Calculated properties

At the r²SCAN+rVV10 level, NbRhP in Pnma shows a density ρ of 8.91 g/cm3, an energy relative to competing phases of -68 meV per atom, a crystal binding energy relative to isolated atoms of 6.37 eV/atom and a DOS at EF of 0.59 per eV per atom.

At the r²SCAN level, Zn₄Sn₃WP₁₆O₄₈ in P1 shows a modulus of rigidity (G) of 20 GPa and a Young's modulus (Y) of 51 GPa.

According to the study of adsorption in HSE06 (starting from r²SCAN's structures), Li₅Cu₇(20-1) surface in C2/m has a ΔE_S* (HSE06) of -2.53 eV.

According to r²SCAN, Mg₃₆MnIr₁₇ in P4/mmm has a modulus of rigidity (G) of 51 GPa and a Young's modulus (Y) of 126 GPa.

According to r²SCAN, Hf₃B₄(001) surface in Immm has a vacuum work function of 3.86 eV.

According to r²SCAN+rVV10, ThOs2SiC in Cmcm has a calculated bandgap energy of 0.00 eV.

At the PBEsol level, NbPtGe in Pnma shows a modulus of rigidity (G) of 62 GPa and a Young's modulus (Y) of 171 GPa.

At the HSE06 with spin-orbit coupling where it matters, at 300 K level, SrTa2O6 in Pnma shows a conduction-band DOS effective mass from HSE06 of 1.44 mₑ.

According to r²SCAN+D4, germanium diarsenide in Pbam has an exfoliation energy per unit area of 18.9 meV/Å^2.

According to r²SCAN, Rh₂HfSn(112) surface in I4/mmm has a surface energy of 1.42 J m⁻².

According to r²SCAN, TiFePd₆ in P4/mmm has a ΔHf of -0.41 eV/atom.

According to r²SCAN, LiMgF₃(01-12) surface in R3c has a surface energy of 0.89 J m⁻².

According to r²SCAN, Ta₃Mo₂(01-15) surface in R-3m has a surface energy of 2.85 J m⁻².

According to a learned potential, Ho2CuSi3 in Fmmm (pair: Cu Si) has an energy cost of the most favorable two-atom site exchange from a machine learning interatomic potential, in cells relaxed by that potential and not by DFT of 0.34 eV and a machine-learned potential energy difference, lowest competing ordering minus the given structure, in cells relaxed by that potential and not by DFT (smallest cells, or any size if clearly below that structure) of 4 meV per atom.

According to r²SCAN, EuAu₂Hg in Cmcm has a ΔHf of -0.60 eV/atom.

According to r²SCAN, La₅AgTe₄ in Immm has a modulus of rigidity (G) of 25 GPa and a Young's modulus (Y) of 64 GPa.